{"compound": "Mg6In2Ga", "space_group": "P-62m", "system": "(10-10) face, 6.9-Å-thick slab", "method": "HSEsol+SOC", "remark": "doubtful: it includes the strain energy of another functional's geometry", "surface energy [J/m2]": 0.74}
{"compound": "Ag9Cu", "space_group": "P4/m", "system": "(101) face, 10.1-Å-thick slab", "method": "HSE12", "remark": "doubtful: it includes the strain energy of another functional's geometry", "surface energy [J/m2]": 0.97}
{"compound": "IrCoAl2", "space_group": "P4/mmm", "system": "(110) surface, 6.2 Å film", "method": "PBEsol", "surface energy [J/m2]": 2.35}
{"compound": "HgSn3SbP", "space_group": "P21/m", "system": "(010) surface, 7.9 Å film", "method": "GAM", "remark": "doubtful: it includes the strain energy of another functional's geometry", "surface energy [J/m2]": 0.14}
{"compound": "LiNi2Si", "space_group": "Fm-3m", "system": "(110) surface, 9.7 Å film", "method": "HSE06", "remark": "doubtful: it includes the strain energy of another functional's geometry", "surface energy [J/m2]": 1.31}
{"compound": "Co3Ni", "space_group": "Pmmn", "system": "(100) face, 6.0-Å-thick slab", "method": "MACE-MPA-0 (machine-learned potential)", "surface energy [J/m2]": 2.13}
{"compound": "AgCuAl", "space_group": "P21/m", "system": "(100) face, 8.2-Å-thick slab", "method": "SOGGA", "remark": "doubtful: it includes the strain energy of another functional's geometry", "surface energy [J/m2]": 1.43}
{"compound": "BaCaSn", "space_group": "Pnma", "system": "(010) face, 7.9-Å-thick slab", "method": "HSE06", "surface energy [J/m2]": 0.69}